Computed values

According to r2SCAN, Zn17Rb12GeS24 (space group P1, #1) (no spin) has a V/N of 24.3 Å^3/atom. At the r2SCAN+rVV10 level, Al2Cd2LiNaF12 (space group P312, #149) shows a magnetization M of 0.00 μB/atom.